First-principles data

Calculations on the aqueous-phase reaction of Ge(OH)$_3$(OGe(OH)$_3$) with H$_2$O to give two molecules of Ge(OH)$_4$ (solutes in molecular (undissociated) form, 1 M in pure water, implicit solvation only) with PBE0-D3(BJ)/SMD//B3LYP-D4 (remark: checked against only a few measurements) yield a free energy of reaction ΔG$_r$ (T = 25 °C) of -7.2 kJ/mol. With DLPNO-CCSD(T)/CBS//B3LYP-D4 plus ωB97M-V/SMD solvation, we obtain for the aqueous reaction HCl + Si(OH)(OSiH3)3 → SiH3(OH) + SiCl(OH)(OSiH3)2 (undissociated molecules at 1 mol/L in pure water, no explicit solvent) (remark: checked against only a few measurements) a free energy of reaction ΔG$_r$ (T = 25 °C) of 18.9 kJ/mol. Calculations on the solution-phase reaction H$_2$O + Al(OH)$_2$(OAlF$_2$(H$_2$O))(H$_2$O) → AlF$_2$(OH)(H$_2$O) + Al(OH)$_3$(H$_2$O) (H2O solvent) (solutes in molecular (undissociated) form, 1 M in pure water, implicit solvation only) with LC-ωPBE-D3(BJ)/SMD//B3LYP-D4 (remark: checked against only a few measurements) yield a free energy of reaction ΔG$_r$ (T = 25 °C) of 38.9 kJ/mol. With PBE0-D3(BJ)/SMD//B3LYP-D4, we obtain for the aqueous reaction with reactants CH$_3$C(O)OOH and Si(GeH$_3$)$_2$(OSiH$_3$)$_2$ and products CH$_3$COOH and Si(GeH$_3$)(OGeH$_3$)(OSiH$_3$)$_2$ (solutes in molecular (undissociated) form, 1 M in pure water, implicit solvation only) (remark: checked against only a few measurements) a free energy of reaction ΔG$_r$ (T = 25 °C) of -452.0 kJ/mol. Calculations on the aqueous-phase reaction between H$_2$O and Ti(OH)$_3$(OHf(OH)$_3$) producing Hf(OH)$_4$ and Ti(OH)$_4$ (solutes in molecular (undissociated) form, 1 M in pure water, implicit solvation only) with ωB97M-V/C-PCM//B3LYP-D4 (remark: checked against only a few measurements) yield a free energy of reaction ΔG$_r$ (T = 25 °C) of 9.1 kJ/mol. With ωB97M-V/C-PCM//B3LYP-D4, we obtain for the aqueous reaction HF + SiH(OH)(SiH3)2 → SiHF(OH)(SiH3) + SiH4 (undissociated molecules at 1 mol/L in pure water, no explicit solvent) (remark: checked against only a few measurements) a free energy of reaction ΔG$_r$ (T = 25 °C) of -146.0 kJ/mol. Calculations on the aqueous reaction with reactants HCl and GaCl$_2$(SbH$_2$)(H$_2$O) and products GaCl$_3$(H$_2$O) and SbH$_3$ (solutes in molecular (undissociated) form, 1 M in pure water, implicit solvation only) with ωB97M-V/C-PCM//B3LYP-D4 (remark: checked against only a few measurements) yield a free energy of reaction ΔG$_r$ (T = 25 °C) of -46.1 kJ/mol. With DLPNO-CCSD(T)/CBS//B3LYP-D4 plus ωB97M-V/SMD solvation, we obtain for the aqueous reaction H2O + Ge(SiH3)2(OSiH3)2 → Ge(OH)(SiH3)(OSiH3)2 + SiH4 (undissociated molecules at 1 mol/L in pure water, no explicit solvent) (remark: checked against only a few measurements) a free energy of reaction ΔG$_r$ (T = 25 °C) of -37.1 kJ/mol.